First-principles data

(CH3)3CNH2 adsorbed on Mo(110) precovered with 1.1 PhMe per nm² (slab cell with a surface area of 1.75 nm²) was studied in r²SCAN+rVV10//rev-vdW-DF2 (remark: the same calculation in rev-vdW-DF2 missed its lab check on clean surfaces; the clean surface's cell may differ in width), where its shift in adsorption energy vs. the clean surface (positive if weaker) equals 0.19 eV.